Calculated properties

Calculations on gaseous BMeBr2 (name: dibromo(methyl)borane) with binary-encounter-Bethe (BEB) theory on Hartree-Fock orbitals with an ωB97M-V threshold (remark: this method missed its lab check) yield a total electron ionization (EI) cross-section maximum of 12.2 Å².
Calculations on gaseous ScH(tBu)2 (name: bis(tert-butyl)hydridoscandium) with binary-encounter-Bethe (BEB) theory on G0W0 levels//ωB97X-D3(BJ) (remark: not checked against measurements) yield a total electron ionization (EI) cross-section maximum of 29.4 Å² and an incident electron energy at maximum ionization cross section of 70 eV.
With binary-encounter-Bethe (BEB) theory on G0W0 levels//ωB97X-D3(BJ), we obtain for gaseous HCOCl (name: formyl chloride) (remark: this method missed its lab check) a total electron ionization (EI) cross-section maximum of 6.73 Å².
With binary-encounter-Bethe (BEB) theory on G0W0 levels//ωB97X-D3(BJ), we obtain for gaseous GeH(OMe) (name: hydrido(methoxo)germanium) (remark: this method missed its lab check) a total electron ionization (EI) cross-section maximum of 8.96 Å².
Calculations on gaseous TaF3 (name: tantalum trifluoride) with binary-encounter-Bethe (BEB) theory on G0W0 levels//ωB97X-D3(BJ) (remark: not checked against measurements) yield a total electron ionization (EI) cross-section maximum of 8.19 Å² and an incident electron energy at maximum ionization cross section of 95 eV.
With binary-encounter-Bethe (BEB) theory on G0W0 levels//ωB97X-D3(BJ), we obtain for gaseous SiCl(NH2)2 (name: diamidochlorosilicon) (remark: this method missed its lab check) a total electron ionization (EI) cross-section maximum of 12.4 Å².
With binary-encounter-Bethe (BEB) theory on G0W0 levels//ωB97X-D3(BJ), we obtain for gaseous CH2FCF2 (name: 1,1,2-trifluoroethyl radical) (remark: this method missed its lab check) a total electron ionization (EI) cross-section maximum of 7.57 Å².
Calculations on gaseous Ta(NtBu)(OH) (name: (tert-butylimido)(hydroxo)tantalum) with binary-encounter-Bethe (BEB) theory on G0W0 levels//ωB97X-D3(BJ) (remark: not checked against measurements; spin-contaminated) yield a total electron ionization (EI) cross-section maximum of 22.2 Å² and an incident electron energy at maximum ionization cross section of 70 eV.
Calculations on gaseous SiCl3(SH) (name: trichloro(sulfanyl)silane) with binary-encounter-Bethe (BEB) theory on G0W0 levels//ωB97X-D3(BJ) (remark: this method missed its lab check) yield a total electron ionization (EI) cross-section maximum of 16.6 Å².
Calculations on gaseous TiClBr3 (name: tribromochlorotitanium) with binary-encounter-Bethe (BEB) theory on G0W0 levels//ωB97X-D3(BJ) (remark: not checked against measurements) yield a total electron ionization (EI) cross-section maximum of 19.1 Å² and an incident electron energy at maximum ionization cross section of 65 eV.
Calculations on gaseous AlH3 (name: aluminium trihydride) with binary-encounter-Bethe (BEB) theory on Hartree-Fock orbitals with an ωB97M-V threshold (remark: this method missed its lab check) yield a total electron ionization (EI) cross-section maximum of 4.81 Å².
Calculations on gaseous SnF4(PMe3) (name: tetrafluoro(trimethylphosphine)tin) with binary-encounter-Bethe (BEB) theory on Hartree-Fock orbitals with an ωB97M-V threshold (remark: this method missed its lab check) yield a total electron ionization (EI) cross-section maximum of 16.7 Å².
With binary-encounter-Bethe (BEB) theory on G0W0 levels//ωB97X-D3(BJ), we obtain for gaseous Mo(NtBu)H (name: (tert-butylimido)hydridomolybdenum) (remark: not checked against measurements) a total electron ionization (EI) cross-section maximum of 20.6 Å² and an incident electron energy at maximum ionization cross section of 70 eV.
Calculations on gaseous MoSCl4 (name: tetrachlorosulfidomolybdenum) with binary-encounter-Bethe (BEB) theory on G0W0 levels//ωB97X-D3(BJ) (remark: not checked against measurements) yield a total electron ionization (EI) cross-section maximum of 22.3 Å² and an incident electron energy at maximum ionization cross section of 68 eV.
Calculations on gaseous SiH2Br (name: bromosilyl radical) with binary-encounter-Bethe (BEB) theory on Hartree-Fock orbitals with an ωB97M-V threshold (remark: this method missed its lab check) yield a total electron ionization (EI) cross-section maximum of 8.21 Å².
Calculations on gaseous SnF2(NH2)2 (name: diamidodifluorotin) with binary-encounter-Bethe (BEB) theory on G0W0 levels//ωB97X-D3(BJ) (remark: this method missed its lab check) yield a total electron ionization (EI) cross-section maximum of 10.8 Å².